A Ga atom (bonded to 5 O at 1.89 to 2.02 Å) in amorphous indium gallium zinc oxide with an atomic ratio of In:Ga:Zn = 1:2:1 (no defects, quench #1) was studied in r2SCAN meta-GGA (remark: such values missed their lab check; a learned potential made the glass), where its ⁷¹Ga C_Q equals 14.8 MHz and its quadrupolar asymmetry equals 0.34.